First-principles data

Q: What does r2SCAN linear response give for CsRu$_2$Se$_3$ (cesium ruthenium selenide) (space group Cmcm) (transition: Néel)?
A: The magnon speed by linear response is 151.9 km/s.

Q: What does r2SCAN linear response give for VO (vanadium oxide) (space group Pmmn)?
A: The magnon speed by linear response is 92.9 km/s.